| Crystal | Space group | Method | Result |
|---|---|---|---|
| tetragonal AgTaF6 (silver hexafluorotantalate) | P42/mcm | r2SCAN | electron effective mass 1.20 m_e |
| hexagonal ScPtAs | P-62m | r2SCAN | formation energy -1.18 eV/atom |